First-principles data

compound & functional & DOS within ~0.4 eV of EF [states/eV per atom] \\
\hline
beta-W-type Nb3In & v2-sregTM & 1.316 \\